Calculated properties

crystal & symmetry & case & method & remark & work function φ [eV] \\
\hline
(001)-oriented orthorhombic Ca-Au-Zn compound CaAuZn$_2$ surface & Cmcm, #63 & 10.2 Å film & BEEF-vdW & - & 4.01 \\
(101)-oriented tetragonal Ba-La-Rh compound Ba$_2$LaRh surface & P4/nmm, #129 & 12.0 Å film & SOGGA & - & 2.36 \\
KRhSe2 & R-3m & (11-20) surface, 5.8 Å film & TASK & - & 3.23 \\
(100)-oriented orthorhombic LaNi$_2$SbN surface & Cmcm, #63 & 7.5 Å film & DFT-HSE06 & - & 4.14 \\
(111)-oriented cubic YSn$_3$ surface & - & 10.7 Å film & DFT (LDA) & - & 4.21 \\
tetragonal strontium vanadium cobalt phosphide (SrVCoP$_2$) & I$\bar{4}$m2, #119 & (100) slab, 3.8 Å film & WC & - & 3.84 \\
(10$\bar{1}$1)-oriented rhombohedral Mg-Au-In compound Mg$_4$Au$_2$In surface & R$\bar{3}$m, #166 & 11.9 Å film & HISS & - & 3.76 \\
LaRu2Sb2 & - & (101) film, about 8 Å thick (on the ordered crystal's own axes), with As for the outermost Sb & DFT-r2SCAN & doubtful & 4.53 \\
Sr-Ca-Rh-Ga compound SrCaRhGa & - & thin (11$\bar{2}$0)-oriented layer, about 11 Å thick (on the ordered crystal's own axes), with In for the outermost Ga & DFT-HSE06 & - & 3.14 \\
Ir-Pt compound IrPt$_2$ & - & thin (10$\bar{1}$0)-oriented layer, about 12 Å thick ({211} on the underlying cubic axes), with Pd for the outermost Pt & DFT-HSE06 & - & 5.09 \\
MgIn2 & P-62m & (10-10) surface, 4.8 Å film & DFT (LDA) & - & 3.67 \\
Ta2WCu & P4/mmm & (110) surface, 9.2 Å film & HSE03 & - & 4.81 \\